formula & symmetry & case & expt. & method & remark & result \\
\hline
rhombohedral In2O3 & - & - & In2O3 (cubic, Ia-3): band gap 2.8 eV & PBE & - & calculated smallest direct gap 1.205 eV \\
AlPO4 & P21 & - & - & HSE06 & - & calculated smallest direct gap 7.228 eV \\
(11-20)-oriented YCuOS surface & R3m & thickness t = 11.4 Å & - & WC & - & electron affinity 2.5 eV \\
Mg2SSe & P3m1 & Sb substituting for Se (SbSe), on 1 of 9 sublattice sites & - & HSEsol & - & calculated widest gap near the Fermi level 1.466 eV; calculated gap between filled and empty levels 0.711 eV; net spin moment of the cell 1 μB; largest spin moment on one atom 0.317 μB \\
(001)-oriented scheelite NbLaO4 surface & - & thickness t = 5.9 Å & - & PBEsol & - & electron affinity 2.7 eV \\
SnSiO4 & P-421m & (100) surface, 9.1 Å film & - & PBE & - & surface energy 0.7 J/m2 \\
ScSbSe2Te & - & 2D slab & - & PBEsol & doubtful & ionization potential 4.7 eV \\
InI & Cmcm & 2D slab, 2-layer & - & LDA & - & electron affinity 3.3 eV \\